formula & symmetry & system & method & remark & result \\
\hline
LaMo2Si2C & P4/mmm & - & DFT (r2SCAN) & - & energy of formation -0.53 eV per atom \\
Cs2CuAuCl6 & I4/mmm & - & optB88-vdW & - & mean electron mass 0.57 electron masses \\
Pd3Sb2S2 & I213 & neutral Pd-on-Sb antisite, 28-atom cell, from the pure elements & r2SCAN+SOC & doubtful: it includes the strain energy of another functional's geometry & defect formation energy 0.60 eV \\
KCl3 & P-1 & Te_Cl (4-fold site), 1 out of 24 & hybrid DFT (HSE06) & doubtful & calculated widest gap near the Fermi level 1.556 eV \\
RbAuTe & P63/mmc & (11-20) surface, 9.4 Å film & DFT (PBEsol) & - & ionization potential 4.25 eV \\
(100)-oriented SrNiGe2 surface & Cmmm & film thickness 10.3 Å & DFT (PBEsol) & - & surface energy 0.97 J/m² \\
Zr6TiBi2 & P-62m & Hf substituting for Zr (14-fold site), 16.7% Hf & r2SCAN+SOC & - & density of states within about 0.4 eV of the Fermi level 0.716 states/eV per atom \\
(10-10)-oriented Ti3TaNb2Ru6 surface & P-3m1 & film thickness 7.6 Å & DFT (PBEsol) & - & work function 3.92 eV \\
(010)-oriented HfMnO4 surface & P2/c & film thickness 5.1 Å & DFT (PBEsol) & not the ground state & net moment 0.50 μB per atom \\
CaBi2S4 & R-3m & - & SevenNet-0+D3(BJ) (machine-learned potential) & - & bulk modulus 44 GPa \\
Pt2Pd & I4/mmm & neutral Pt vacancy, 27-atom cell & DFT-LDA & - & density of states within about 0.4 eV of the Fermi level 1.552 states/eV per atom \\
HfTi5Ga6 & Immm & V_Ga⁰ (next to 4 Ga, 2 Hf and 6 Ti), periodic cell with 36 atoms & DFT (r2SCAN) & - & mean outward shift of the defect site's first shell of neighbours -0.014 Å; largest shift of a host atom 0.058 Å \\
MgH2OCl2 & Pnma & Se_Cl (4-fold site), 12.5% Se substitution & DD-RSH-CAM & - & calculated gap between filled and empty levels 0.000 eV \\
MoSn3S4Te4 & Cm & Mo_i⁰, periodic cell with 24 atoms & DFT (PBEsol) & - & density of states within about 0.4 eV of the Fermi level 0.468 states/eV per atom \\
(110)-oriented MgSc2Ni surface & P4/mmm & film thickness 9.0 Å & DFT (r2SCAN) & - & mean distance to the nearest neighbour 2.682 Å; distance between the film's outermost nuclei 6.873 Å; shortest distance between two atoms 2.492 Å \\
Ca2LaSe3 & P-3m1 & - & r2SCAN+D3(BJ) & - & density of states within about 0.4 eV of the Fermi level 0.292 states/eV per atom \\